crystal  symmetry  case  method  remark  result
CsCo2S2  I4/mmm  (100) surface, 7.4 Å film  PBEsol  -  electronic density of states near the Fermi level (within about 0.2 eV) 0.646 states/eV per atom; largest atomic spin magnetic moment 0.000 μ_B
Zn5SrBa4 (110)  P4/mmm  11.2 Å slab  r2SCAN  -  electronic density of states near the Fermi level (within about 0.2 eV) 0.933 states/eV per atom
Pd4As (101)  P-42_1c  7.6 Å slab  r2SCAN+SOC  -  electronic density of states near the Fermi level (within about 0.2 eV) 0.557 states/eV per atom
Ca6Pt5Ag  Cmmm  (010) surface, 14.6 Å film  PBEsol  -  electronic density of states near the Fermi level (within about 0.2 eV) 0.194 states/eV per atom
Co2IrHf2 (101)  P4/mbm  9.1 Å slab  HSE06  doubtful  electronic density of states near the Fermi level (within about 0.2 eV) 0.463 states/eV per atom
BaAg2In2  P4/nmm  (100) surface, 9.5 Å film  r2SCAN+SOC  -  electronic density of states near the Fermi level (within about 0.2 eV) 0.726 states/eV per atom
InRh2Fe (110)  Fm-3m  6.5 Å slab  vdW-DF-cx  -  electronic density of states near the Fermi level (within about 0.2 eV) 0.703 states/eV per atom; spin polarization around the Fermi energy -42.51 %; largest atomic spin magnetic moment 3.331 μ_B
Ta2VSi2  P4/mbm  -  HSE06  -  electronic density of states near the Fermi level (within about 0.2 eV) 0.393 states/eV per atom
ZrPdAs2 (101)  P4/nmm  14.2 Å slab  PBEsol  -  electronic density of states near the Fermi level (within about 0.2 eV) 0.520 states/eV per atom
Al4Zn4Ag3 (100)  P-1  4.7 Å slab  HSE06  -  electronic density of states near the Fermi level (within about 0.2 eV) 0.278 states/eV per atom
wilkmanite (Ni3Se4)  C2/m  (001) surface, 15.8 Å film  PBEsol  -  electronic density of states near the Fermi level (within about 0.2 eV) 0.640 states/eV per atom
WTiSi (100)  Pnma  10.0 Å slab  vdW-DF-cx  -  electronic density of states near the Fermi level (within about 0.2 eV) 0.719 states/eV per atom
ZrScN2 (11-20)  R-3m  6.4 Å slab  HSE12s  -  electronic density of states near the Fermi level (within about 0.2 eV) 0.489 states/eV per atom
HfYP2 (11-20)  R-3m  5.7 Å slab  PBEsol  -  electronic density of states near the Fermi level (within about 0.2 eV) 0.411 states/eV per atom
Y2Pt6Al  C2/m  (001) surface, 6.0 Å film  r2SCAN+SOC  -  electronic density of states near the Fermi level (within about 0.2 eV) 0.552 states/eV per atom
TaHf2Si2  -  film with its surfaces parallel to the (100) planes, thickness t ≈ 14 Å (ordered-cell indices), Ti substitution at the outermost Hf sites  PBEsol  -  electronic density of states near the Fermi level (within about 0.2 eV) 0.742 states/eV per atom; spin polarization around the Fermi energy 2.32 %; largest atomic spin magnetic moment 0.100 μ_B
Nb2Cu  I4/mcm  (101) surface, 5.7 Å film  HSE06  -  electronic density of states near the Fermi level (within about 0.2 eV) 0.752 states/eV per atom
Hf5MoFe4  P4/mmm  -  PBEsol  -  electronic density of states near the Fermi level (within about 0.2 eV) 0.558 states/eV per atom; G_VRH 79.86 GPa; modulus of elasticity (Hill average) 209.3 GPa; second-order elastic constant C11 318.2 GPa; second-order elastic constant C12 129.3 GPa; second-order elastic constant C13 107.2 GPa
Sn4NiLa2 (010)  Amm2  11.3 Å slab  PBEsol  -  electronic density of states near the Fermi level (within about 0.2 eV) 0.825 states/eV per atom
Sn5GaMg4 (110)  P4/mmm  4.7 Å slab  HSE06  -  electronic density of states near the Fermi level (within about 0.2 eV) 0.330 states/eV per atom
NiPd4Mg5 (101)  P4/mmm  11.8 Å slab  LDA  doubtful  electronic density of states near the Fermi level (within about 0.2 eV) 0.424 states/eV per atom
InLa2 (001)  Pnma  14.6 Å slab  r2SCAN  -  electronic density of states near the Fermi level (within about 0.2 eV) 1.109 states/eV per atom
TiZr2N  P6_3/mmc  -  PBEsol  -  electronic density of states near the Fermi level (within about 0.2 eV) 0.945 states/eV per atom; G_VRH 69.52 GPa; modulus of elasticity (Hill average) 179.1 GPa; second-order elastic constant C11 255.8 GPa; second-order elastic constant C12 113.4 GPa; second-order elastic constant C13 69.64 GPa
PtIr2Ge4 (001)  C2/m  11.3 Å slab  r2SCAN  -  electronic density of states near the Fermi level (within about 0.2 eV) 0.432 states/eV per atom
AlAg8 (001)  I4/mmm  6.1 Å slab  PBEsol  doubtful: the k-mesh, or the interpolation on it, may be too coarse  electronic density of states near the Fermi level (within about 0.2 eV) 0.271 states/eV per atom
Cu2Ni  P-3m1  -  r2SCAN+rVV10  -  electronic density of states near the Fermi level (within about 0.2 eV) 0.560 states/eV per atom; average Fermi velocity 5.036 10⁵ m/s
VZrGe (001)  I4/mmm  14.4 Å slab  r2SCAN  -  electronic density of states near the Fermi level (within about 0.2 eV) 0.561 states/eV per atom
Al3NiSc3Si2 (10-10)  P-62m  11.3 Å slab  LDA  -  electronic density of states near the Fermi level (within about 0.2 eV) 0.370 states/eV per atom
MoCoP2 (11-20)  P6_3/mmc  8.2 Å slab  r2SCAN  -  electronic density of states near the Fermi level (within about 0.2 eV) 0.685 states/eV per atom
Cu5AgNi (100)  I4mm  5.3 Å slab  r2SCAN  -  electronic density of states near the Fermi level (within about 0.2 eV) 0.537 states/eV per atom
Ca3PtAl3Sn2  P-62m  (10-10) surface, 18.8 Å film  r2SCAN+SOC  -  electronic density of states near the Fermi level (within about 0.2 eV) 0.429 states/eV per atom
Ni2HfB2 (100)  I4/mmm  10.2 Å slab  vdW-DF3-opt1  -  electronic density of states near the Fermi level (within about 0.2 eV) 0.754 states/eV per atom